We ran r2SCAN+D3(BJ) on a (0001) slab of potassium (about 8 Å thick, with Rb for the outermost K) and found that its N(E) within ~0.2 eV of EF is 0.718 states/eV per atom.